formula	system	theory	remark	absolute value of the vacuum-level discontinuity across the film [eV]	ionisation potential shift relative to the clean slab (measured from the bulk valence band maximum, averaged over the two faces) [eV]
vacuum-separated HfO2 (110) slab containing 8 cation layers and constructed from the monoclinic structure (space group P21/c)	H2O adsorbed on both faces, 4 per 38 Å² on each	r2SCAN+rVV10	not checked against measurements; some molecules are loosely bound and turn easily; sensitive to the arrangement of H	0.01	0.49